DFT results

| compound | system | theory | remark | net spin within the atom's Voronoi cell [electrons] |
|---|---|---|---|---|
| monoclinic hafnium oxide | (Y_{Hf} + La_{Hf}) complex, charge -1, spin 1/2, about C1 symmetry, nucleus: Hf with 7 O at 2.03 to 2.30 Å, 4.0 Å from the atom with the most spin | PBEsol on HSE06 geometries | this charge is never the stable one | 0.007 |
| 4H-silicon carbide | (Ge_{Si} + Al_{Si}) complex, 4H polytype, charge 0, spin 1/2, on the hexagonal site of Si and the hexagonal site of Si, about C1 symmetry, nucleus: Si with 4 C at 1.88 to 1.89 Å, 7.88 Å from the atom with the most spin | PBEsol on HSE06 geometries | probably depends on the cell's size | 0.006 |